| Compound | Case | Theory | Remark | Result |
|---|---|---|---|---|
| amorphous In-Ga-Zn oxide (In:Ga:Zn = 10:1:1) | In atom (neighbours O at 2.19, 2.20, 2.24, 2.24 and 2.24 Å; H at 1.85 Å; nearest metal In at 3.28 Å; 1.85 Å from the defect) at interstitial H (charge -1; as H on metal; nearest metals In at 1.9 Å, In at 2.3 Å, In at 2.9 Å, Ga at 3.1 Å and Ga at 3.4 Å) | LAK on r2SCAN geometries | such values missed their lab check, which had only other elements; a learned potential made the glass; usually not the lowest form at this charge | quadrupole coupling C_Q of ¹¹⁵In 230 MHz; field-gradient asymmetry η 0.81 |
| a-In₂O₃ | In atom (bonded to 5 O at 1.97 to 2.38 Å), non-defective cell, melt-quench realization 4 | LAK on r2SCAN geometries | such values missed their lab check, which had only other elements; a learned potential made the glass | quadrupole coupling C_Q of ¹¹⁵In -389 MHz |